compound & symmetry & system & theory & remark & result & experimental value \\
\hline
CrP$_{8}$Ta & C2 & biaxially strained by +1% in the (001) plane & RPBE & - & density of states within about 0.2 eV of the Fermi level 0.259 states/eV per atom & - \\
CrLi$_{2}$O$_{4}$Sr & P3$_{1}$21 & - & r2SCAN & - & net magnetic moment 0.25 μB/atom & - \\
C$_{3}$GeSi$_{3}$Sn & Pm & ε_[001] = +0.75%, uniaxial & r2SCAN & - & volume 14.1 Å³/atom & - \\
MoS$_{9}$W$_{2}$ & Cmmm & under 3 GPa & GFN1-xTB (tight binding) & - & volume 26.5 Å³/atom & - \\
BiGeS$_{4}$Sb & I$\bar{4}$m2 & - & PBEsol & - & density 5.410 g/cm³; mean distance to the nearest neighbour 2.689 Å; lattice constant a 5.477 Å; lattice constant c 10.88 Å; mean distance from the S site to its first shell of neighbours 2.733 Å & - \\
CrCuO$_{4}$Sb & Imma & - & PBE+U & - & volume 12.5 Å³/atom & - \\
HgMg$_{2}$SeTe$_{2}$ & P3m1 & biaxially strained by +1.2% in the (0001) plane & PET-OMAD-S+D3(BJ) (machine-learned potential) & - & volume 30.4 Å³/atom & - \\
GeLi$_{2}$O$_{6}$Te & R3 & -1.5% biaxial strain parallel to (11$\bar{2}$0), zero out-of-plane strain & GLLB-SC & doubtful & hole mass (harmonic mean over directions) 2.381 m_e & - \\
AlFeLa$_{2}$O$_{6}$ & Fm$\bar{3}$m & under 5 GPa & r²SCAN+rVV10 & - & net magnetic moment 0.50 μB/atom & - \\
cubic BaPbO3 & Pm-3m & - & PET-OMat-S (machine-learned potential) & - & bulk modulus 101 GPa & - \\
Al$_{3}$O$_{6}$Ti & R3 & - & PBEsol & - & density 4.107 g/cm³; mean distance to the nearest neighbour 1.882 Å; lattice constant a 4.877 Å; lattice constant c 13.24 Å; mean distance from the Ti site to its 6 nearest neighbours 2.041 Å & - \\
AlGa$_{3}$N$_{4}$ & Cm & Cm ordering, 29% unlike pairs & PBE0@PBE & - & calculated band gap 3.94 eV & Al0.25Ga0.75N (alloy, amorphous): optical gap 4.1 eV (film, from transmission cutoff near 300 nm, UV-visible transmission) \\
SSe$_{3}$W$_{2}$ & P3m1 & - & PBE+D3(BJ) & - & volume 19.2 Å³/atom & - \\
S$_{8}$Sn$_{3}$Ti & R$\bar{3}$m & - & r2SCAN & - & lattice constant a 7.371 Å; lattice constant c 17.48 Å; density 3.999 g/cm³; mean distance to the nearest neighbour 2.511 Å & - \\
LuO$_{6}$STi & P312 & - & MACE-MPA-0 (machine-learned potential) & - & formation energy -2.36 eV/atom & - \\
In4P3As & I-42m & - & PBEsol & - & volume 26.1 Å³/atom & - \\
lead bromide (PbBr$_{2}$) & Pnma & ε_[100] = +2%, uniaxial & r²SCAN+rVV10 & - & energy relative to the unstrained cell 0.801 meV/atom; uniaxial stress, positive in tension 0.428 GPa & - \\
tantalum disulfide (TaS$_{2}$) & - & isolated sheet & r2SCAN & without LO-TO splitting & highest zone-center phonon frequency 397 cm-1 & - \\
yttrium oxide (Y$_{2}$O$_{3}$) & R$\bar{3}$c & - & PBE0@PBE & - & calculated smallest direct gap 6.968 eV & Y2O3 (Ia-3): band gap 5.6 eV (approximate value) \\
yttrium niobate (YNbO$_{4}$) & I$\bar{4}$m2 & - & PBEsol & without LO-TO splitting & highest zone-center phonon frequency 688 cm-1 & YNbO4 (M fergusonite (monoclinic), C2/c): highest zone-centre phonon 815 cm⁻¹ (powder, Raman-active modes only, Raman spectroscopy) \\
MoTe2 & - & sheet, +3% uniaxial strain along a shortest lattice vector & PBE & - & energy relative to the unstrained cell 6.757 meV/atom; uniaxial stress, positive in tension 1.921 N/m & - \\
B2 RuTi & Pm-3m & - & LDA & - & calculated band gap 0.00 eV & band gap 0 eV (B2, a metal, no gap) \\
BiGaInP & R3m & - & PBE & - & density of states within about 0.2 eV of the Fermi level 0.071 states/eV per atom; shear modulus (Hill average) 23.36 GPa; Young's modulus (Hill average) 59.74 GPa; elastic constant C11 80.82 GPa; elastic constant C12 30.71 GPa; elastic constant C13 23.31 GPa & - \\
CdNaO$_{2}$ & R$\bar{3}$m & - & SevenNet-l3i5 (machine-learned potential) & - & volume 13.4 Å³/atom & - \\
SSeSn$_{2}$ & - & isolated sheet, uniaxially strained by +2.4% along a shortest lattice vector, transverse dimensions unchanged & PBE & without LO-TO splitting & highest zone-center phonon frequency 272 cm-1 & - \\
O$_{6}$SiSnZn$_{2}$ & R3 & - & rigid-ion Morse (force field) & without LO-TO splitting & highest zone-center phonon frequency 835 cm-1 & - \\
dimanganese boride (Mn$_{2}$B) & I4/mcm & fixed Ni$_{2}$B cell & LDA & - & density of states within about 0.2 eV of the Fermi level 0.911 states/eV per atom & - \\
CCl$_{4}$Pb$_{4}$ & I4/mmm & - & PET-OMAD-S (machine-learned potential) & - & formation energy -0.26 eV/atom & - \\
NaSb$_{2}$Zn$_{4}$ & R$\bar{3}$m & - & PBE & - & calculated band gap 0.00 eV & - \\
HfO$_{8}$Zr$_{3}$ & Amm2 & biaxially strained by -0.5% in the (010) plane & PBE & doubtful & hole mass (harmonic mean over directions) 1.522 m_e & - \\
Ba$_{2}$O$_{6}$SnTi & P4mm & fixed Pb$_{2}$TiSnO$_{6}$ cell & LDA & - & mean distance to the nearest neighbour 2.101 Å; mean distance from the Ba site to its 8 nearest neighbours 2.800 Å & - \\
Ag$_{2}$CuSn & Pmm2 & biaxially strained by -1% in the (001) plane & PBE & - & lattice constant a 4.671 Å; lattice constant b 5.927 Å; lattice constant c 5.135 Å; density 9.297 g/cm³; mean distance to the nearest neighbour 2.873 Å; shortest distance from Cu to its first shell of neighbours 2.865 Å & - \\